Calculated properties

Calculations on Mg₂Zn₃Se₂O₃ (No. 1) (with the lattice vectors of Mg₂Zn₃S₂O₃) with HSE06 yield a calculated E_g (direct) of 2.470 eV and a directional harmonic mean hole mass ⟨1/m_h*⟩⁻¹ of 1.970 m_0.

With HSE06, we obtain for BeCd₆Se₅Te₂ (No. 160) a calculated E_g (direct) of 0.852 eV.

With HSE06, we obtain for Al₂Ti₂O₇ (No. 15) (at a pressure of 3 GPa) a calculated E_g (direct) of 5.355 eV.

Calculations on C₁₀H₄Br₂N₄S₄ (No. 14) with DD-RSH-CAM yield a calculated E_g (direct) of 2.826 eV.